Simulation summary

NbS4Sb (#65) was studied in DFT (LDA), where its atomic volume equals 22.0 Å^3/atom.